DFT results

A 2D sheet of MoReSe4 (under an in-plane biaxial strain of +2%) was studied in SevenNet-0 (machine-learned potential), where its energy relative to the unstrained cell equals 7.619 meV/atom and its mean in-plane stress, positive in tension equals 1.819 N/m. Al2AsSb (space group F-43m) (-1.5% biaxial strain in the (001) plane, other dimensions held) was studied in MACE-MPA-0 (machine-learned potential), where its energy relative to the unstrained cell equals 5.154 meV/atom and its mean in-plane stress, positive in tension equals -2.170 GPa. trigonal In3PAs2 (space group P3m1) (+1% [0001] uniaxial strain) was studied in GGA-PBE, where its energy relative to the unstrained cell equals 0.774 meV/atom and its uniaxial stress, positive in tension equals 0.873 GPa. rhombohedral In2Ga2AlAs5 (space group R3m) (-1% [1-100] uniaxial strain) was studied in PET-MAD-S 1.6 (machine-learned potential), where its energy relative to the unstrained cell equals 0.622 meV/atom and its uniaxial stress, positive in tension equals -0.834 GPa. orthorhombic ordered Sn0.25Si0.75 (space group Fmm2) (+2% [001] uniaxial strain) was studied in LDA, where its energy relative to the unstrained cell equals 2.684 meV/atom and its uniaxial stress, positive in tension equals 1.826 GPa. Within RPBE+D3, trigonal ordered GaTe0.25Se0.75 (space group P3m1) (under biaxial strain of -3% in the (0001) plane, other dimensions fixed) is found to have an energy relative to the unstrained cell of 17.57 meV/atom and a mean in-plane stress, positive in tension of -3.647 GPa. monoclinic CaMnTe2 (space group C2/m) (-1.5% [010] uniaxial strain) was studied in SevenNet-l3i5 (machine-learned potential), where its energy relative to the unstrained cell equals 1.053 meV/atom and its uniaxial stress, positive in tension equals -0.783 GPa. monoclinic HfPtS4 (space group P2/m) (-1.2% isotropic strain within the (100) plane) was studied in optB88-vdW, where its energy relative to the unstrained cell equals 2.813 meV/atom and its mean in-plane stress, positive in tension equals -1.813 GPa.